the gas-phase ion-pair formation e⁻ + InMe2(OSiH3) → InMe2⁺ + SiH3O⁻ + e⁻ by B2GP-PLYP-D3(BJ)//ωB97X-D3(BJ) (remark: not checked against measurements) => thermochemical onset at 0 K 6.95 eV